DFT results

[r2SCAN with HSE06's shift] amorphous Si89P11 oxide (remark: a learned potential made the glass): calculated optical band gap E_g from the Tauc plot = 7.935 eV, RI at 633 nm = 1.491
[r2SCAN with HSE06's shift] amorphous (TiO2)0.699(La2O3)0.172(Bi2O3)0.055(PbO)0.074 (remark: a learned potential made the glass): calculated optical band gap E_g from the Tauc plot = 4.035 eV, RI at 633 nm = 2.266